Calculations on Pca21-phase ZrO₂ with calcium on 3.12% of its cation sites, 1.56% of its O sites vacant to compensate and a further 3.12% vacant without compensation (stress-free, one quasi-random Zr31CaO61 cell, single domain, axis 1 the long one and 3 along the polarization as counted from fluorite) with HSE06 hybrid DFT (remark: not checked against measurements) yield a piezoelectric stress constant e33 of -1.38 C/m2, a piezoelectric stress constant e31 of -1.28 C/m2, a piezoelectric stress constant e32 of -1.49 C/m2, a piezoelectric stress constant e15 of -0.19 C/m2 and a piezoelectric stress constant e24 of 0.62 C/m2.
With DFT-LDA, we obtain for HfO₂:(Lu,Nb) in the polar Pca2₁ phase, on 12.5% and 12.5% of cation sites respectively (stress-free, one quasi-random Hf24Lu4Nb4O64 cell, single domain, axis 1 the long one and 3 along the polarization as counted from fluorite) (remark: not checked against measurements) a piezoelectric stress constant e33 of -1.50 C/m2, a piezoelectric stress constant e31 of -1.45 C/m2, a piezoelectric stress constant e32 of -1.42 C/m2, a piezoelectric stress constant e15 of -0.20 C/m2 and a piezoelectric stress constant e24 of 0.78 C/m2.
With DFT-LDA, we obtain for wurtzite Al0.67Sc0.33N with Be on 4.17% of the cation sites and O on 4.17% of the anion sites (stress-free, one quasi-random Al30Sc16Be2N46O2 cell, single domain) (remark: not checked against measurements) a piezoelectric stress constant e33 of 3.03 C/m2, a piezoelectric stress constant e31 of -0.67 C/m2, a piezoelectric stress constant e15 of -0.22 C/m2 and a piezoelectric stress constant e31,f of a clamped thin film of -2.88 C/m2.
With DFT-LDA, we obtain for Mg/Ta co-substituted wurtzite AlN with cation-site fractions of 16.7% Mg and 8.33% Ta ((0001) film at +3% biaxial strain, one quasi-random Al36Mg8Ta4N48 cell, single domain) (remark: not checked against measurements) a piezoelectric stress constant e33 of 3.06 C/m2, a piezoelectric stress constant e31 of -0.52 C/m2, a piezoelectric stress constant e15 of -0.13 C/m2 and a piezoelectric stress constant e31,f of a clamped thin film of -2.62 C/m2.
Calculations on wurtzite GaN with 41.7% Sc on the cation sublattice ((0001) film at 0% biaxial strain, one quasi-random Ga28Sc20N48 cell, single domain) with DFT-LDA (remark: not checked against measurements) yield a piezoelectric stress constant e33 of 2.11 C/m2, a piezoelectric stress constant e31 of -0.61 C/m2, a piezoelectric stress constant e15 of -0.26 C/m2 and a piezoelectric stress constant e31,f of a clamped thin film of -2.07 C/m2.
Calculations on Ca/Zr co-substituted wurtzite Al₀.₇₅Sc₀.₂₅N with cation-site fractions of 8.33% Ca and 8.33% Zr (stress-free, one quasi-random Al28Sc12Zr4Ca4N48 cell, single domain) with r2SCAN meta-GGA (remark: not checked against measurements) yield a piezoelectric stress constant e33 of 2.53 C/m2, a piezoelectric stress constant e31 of -0.70 C/m2, a piezoelectric stress constant e15 of -0.26 C/m2 and a piezoelectric stress constant e31,f of a clamped thin film of -2.37 C/m2.
With DFT (PBEsol), we obtain for Zn/W co-substituted wurtzite GaN with cation-site fractions of 6.25% Zn and 2.08% W (stress-free, one quasi-random Ga44Zn3WN48 cell, single domain) (remark: not checked against measurements) a piezoelectric stress constant e33 of 0.74 C/m2, a piezoelectric stress constant e31 of -0.44 C/m2, a piezoelectric stress constant e15 of -0.27 C/m2 and a piezoelectric stress constant e31,f of a clamped thin film of -0.63 C/m2.
Calculations on wurtzite AlN with Zn on 4.17% of the cation sites and Zr on 4.17% of the cation sites (stress-free, one quasi-random Al44Zn2Zr2N48 cell, single domain) with DFT (PBEsol) (remark: not checked against measurements) yield a piezoelectric stress constant e33 of 1.73 C/m2, a piezoelectric stress constant e31 of -0.65 C/m2, a piezoelectric stress constant e15 of -0.35 C/m2 and a piezoelectric stress constant e31,f of a clamped thin film of -1.26 C/m2.
With r2SCAN meta-GGA, we obtain for polar orthorhombic (Pca21) Hf0.5Zr0.5O2 with Dy on 12.5% of the cation sites and compensating vacancies on 3.12% of the O sites (stress-free, one quasi-random Hf14Zr14Dy4O62 cell, single domain, axis 1 the long one and 3 along the polarization as counted from fluorite) (remark: not checked against measurements; functionals disagree widely) a piezoelectric stress constant e33 of -0.59 C/m2.
Calculations on wurtzite AlN with 41.7% In on the cation sublattice (stress-free, one quasi-random Al28In20N48 cell, single domain) with DFT (PBEsol) (remark: not checked against measurements) yield a piezoelectric stress constant e33 of 1.27 C/m2, a piezoelectric stress constant e31 of -0.60 C/m2, a piezoelectric stress constant e15 of -0.40 C/m2 and a piezoelectric stress constant e31,f of a clamped thin film of -1.02 C/m2.
With DFT-LDA, we obtain for Ce-doped polar orthorhombic HfO₂ (Pca2₁) with Ce on 12.5% of cation sites ((111) film at 0% biaxial strain, one quasi-random Hf28Ce4O64 cell, single domain, axis 1 the long one and 3 along the polarization as counted from fluorite) (remark: not checked against measurements) a piezoelectric stress constant e33 of -1.52 C/m2, a piezoelectric stress constant e31 of -1.08 C/m2, a piezoelectric stress constant e32 of -1.20 C/m2, a piezoelectric stress constant e15 of -0.06 C/m2 and a piezoelectric stress constant e24 of 0.73 C/m2.
Calculations on polar orthorhombic (Pca21) ZrO2 with Lu on 6.25% of the cation sites and compensating vacancies on 1.56% of the O sites ((111) film at -2% biaxial strain, one quasi-random Zr30Lu2O63 cell, single domain, axis 1 the long one and 3 along the polarization as counted from fluorite) with r2SCAN meta-GGA (remark: not checked against measurements) yield a piezoelectric stress constant e33 of -1.63 C/m2, a piezoelectric stress constant e31 of -0.94 C/m2, a piezoelectric stress constant e32 of -1.83 C/m2, a piezoelectric stress constant e15 of -0.11 C/m2 and a piezoelectric stress constant e24 of 0.78 C/m2.
Calculations on wurtzite ZnO with Ca on 8.33% of the cation sites (stress-free, one quasi-random Zn44Ca4O48 cell, single domain) with r2SCAN meta-GGA (remark: not checked against measurements) yield a piezoelectric stress constant e33 of 1.43 C/m2, a piezoelectric stress constant e31 of -0.63 C/m2, a piezoelectric stress constant e15 of -0.47 C/m2 and a piezoelectric stress constant e31,f of a clamped thin film of -1.48 C/m2.
Calculations on hexagonal wurtzite Al₀.₇₅Sc₀.₂₅N with compensating cation and N vacancies at sublattice site fractions of 2.08% and 2.08% respectively (stress-free, one quasi-random Al35Sc12N47 cell, single domain) with r2SCAN meta-GGA yield a piezoelectric stress constant e33 of 2.40 C/m2, a piezoelectric stress constant e31 of -0.60 C/m2, a piezoelectric stress constant e15 of -0.21 C/m2 and a piezoelectric stress constant e31,f of a clamped thin film of -1.90 C/m2.
Calculations on Pca2₁ ZrO₂ with 6.25% Sr on cation sites, compensated by vacancies on 3.12% of O sites ((111) film at 0% biaxial strain, one quasi-random Zr30Sr2O62 cell, single domain, axis 1 the long one and 3 along the polarization as counted from fluorite) with DFT-LDA (remark: not checked against measurements) yield a piezoelectric stress constant e33 of -1.72 C/m2, a piezoelectric stress constant e31 of -0.68 C/m2, a piezoelectric stress constant e32 of -1.95 C/m2, a piezoelectric stress constant e15 of -0.14 C/m2 and a piezoelectric stress constant e24 of 0.64 C/m2.
Calculations on polar orthorhombic (Pca21) Hf0.5Zr0.5O2 with Sc on 12.5% of the cation sites and compensating vacancies on 3.12% of the O sites ((111) film at -2% biaxial strain, one quasi-random Hf14Zr14Sc4O62 cell, single domain, axis 1 the long one and 3 along the polarization as counted from fluorite) with DFT (PBEsol) (remark: not checked against measurements; the polar phase is strongly distorted; functionals disagree widely) yield a piezoelectric stress constant e33 of -0.33 C/m2.
Calculations on polar orthorhombic (Pca21) ZrO2 with Mg on 3.12% of the cation sites and compensating vacancies on 1.56% of the O sites ((001) film at +2% biaxial strain, one quasi-random Zr31MgO63 cell, single domain, axis 1 the long one and 3 along the polarization as counted from fluorite) with DFT-LDA (remark: not checked against measurements) yield a piezoelectric stress constant e33 of -2.16 C/m2, a piezoelectric stress constant e31 of -2.08 C/m2, a piezoelectric stress constant e32 of -1.87 C/m2, a piezoelectric stress constant e15 of -0.41 C/m2 and a piezoelectric stress constant e24 of 0.61 C/m2.
With r2SCAN meta-GGA, we obtain for Pca21-phase Hf₀.₅Zr₀.₅O₂ doped with 3.12% Al and 3.12% Sc (cation-site basis) and containing 1.56% compensating O vacancies (O-site basis) (stress-free, one quasi-random Hf15Zr15AlScO63 cell, single domain, axis 1 the long one and 3 along the polarization as counted from fluorite) (remark: not checked against measurements) a piezoelectric stress constant e33 of -1.36 C/m2, a piezoelectric stress constant e31 of -1.98 C/m2, a piezoelectric stress constant e32 of -1.61 C/m2, a piezoelectric stress constant e15 of -0.28 C/m2 and a piezoelectric stress constant e24 of 0.69 C/m2.
Calculations on wurtzite AlN with Ga on 50% of the cation sites (stress-free, one quasi-random Al24Ga24N48 cell, single domain) with HSE06 hybrid DFT (remark: not checked against measurements) yield a piezoelectric stress constant e33 of 1.08 C/m2, a piezoelectric stress constant e31 of -0.50 C/m2, a piezoelectric stress constant e15 of -0.33 C/m2 and a piezoelectric stress constant e31,f of a clamped thin film of -0.78 C/m2.
Calculations on Mg/Ge co-substituted wurtzite AlN with cation-site fractions of 25% Mg and 25% Ge (stress-free, one quasi-random Al24Mg12Ge12N48 cell, single domain) with DFT-LDA (remark: not checked against measurements) yield a piezoelectric stress constant e33 of 1.38 C/m2, a piezoelectric stress constant e31 of -0.58 C/m2, a piezoelectric stress constant e15 of -0.36 C/m2 and a piezoelectric stress constant e31,f of a clamped thin film of -1.02 C/m2.
Calculations on polar orthorhombic (Pca21) Hf0.5Zr0.5O2 with La on 12.5% of the cation sites and compensating vacancies on 3.12% of the O sites ((111) film at 0% biaxial strain, one quasi-random Hf14Zr14La4O62 cell, single domain, axis 1 the long one and 3 along the polarization as counted from fluorite) with r2SCAN meta-GGA (remark: not checked against measurements; functionals disagree widely) yield a piezoelectric stress constant e33 of -0.17 C/m2.
With DFT (PBEsol), we obtain for polar orthorhombic (Pca21) ZrO2 with uncompensated vacancies on 3.12% of the O sites ((001) film at +2% biaxial strain, Zr32O62 cell, single domain, axis 1 the long one and 3 along the polarization as counted from fluorite) (remark: not checked against measurements) a piezoelectric stress constant e33 of -2.51 C/m2, a piezoelectric stress constant e31 of -2.45 C/m2, a piezoelectric stress constant e32 of -2.01 C/m2, a piezoelectric stress constant e15 of -0.50 C/m2 and a piezoelectric stress constant e24 of 0.61 C/m2.
Calculations on wurtzite-type Al₀.₇₅Sc₀.₂₅N containing Zr at 12.5% of cation sites and charge-balancing cation vacancies at 4.17% of cation sites (stress-free, one quasi-random Al28Sc12Zr6N48 cell, single domain) with r2SCAN meta-GGA (remark: not checked against measurements) yield a piezoelectric stress constant e33 of 2.88 C/m2, a piezoelectric stress constant e31 of -0.59 C/m2, a piezoelectric stress constant e15 of -0.17 C/m2 and a piezoelectric stress constant e31,f of a clamped thin film of -2.35 C/m2.
With r2SCAN+rVV10, we obtain for wurtzite Al0.67Sc0.33N with La on 8.33% of the cation sites ((0001) film at -1% biaxial strain, one quasi-random Al28Sc16La4N48 cell, single domain) (remark: not checked against measurements) a piezoelectric stress constant e33 of 2.17 C/m2, a piezoelectric stress constant e31 of -0.64 C/m2, a piezoelectric stress constant e15 of -0.52 C/m2 and a piezoelectric stress constant e31,f of a clamped thin film of -1.79 C/m2.